r2SCAN gives the Ca_Ga-Fᵢ complex in gallium nitride (most stable geometry for each charge state) (remark: not checked against measurements) a relaxation volume ΔV_rel of the -2 charge state, Fermi energy at the valence band edge of 19.0 Å^3, a trace of the relaxation volume tensor for q = -2, EF at the CBM of 7.6 Å^3, a dE_f/dε_∥ ((001) biaxial strain, tension positive, charge state -2, EF = E_VBM) of -341 meV/%, a minimum ∂E_form/∂ε over orientations, uniaxial tension along [100] with lateral relaxation, charge state -2, Fermi level at Ev of -124 meV/% and an upper limit over orientations of the formation energy vs. tensile strain slope, uniaxial stress along [100], charge -2, Fermi energy at the valence band edge of -98 meV/%.

r2SCAN predicts that La on Hf's site next to S on O's site in monoclinic HfO2 (space group P21/c) (in its lowest form at each charge) (remark: not checked against measurements) has a relaxation volume ΔV_rel of the -1 charge state, Fermi energy at the valence band edge of 16.6 Å^3, a trace of the relaxation volume tensor for q = -1, EF at the CBM of 15.7 Å^3, a dE_f/dε_∥ ((001) biaxial strain, tension positive, charge state -1, EF = E_VBM) of -538 meV/% and a rate of change of formation energy with axial tensile strain, stress applied along [100] only, charge -1, electron chemical potential at the valence band maximum of -115 meV/%.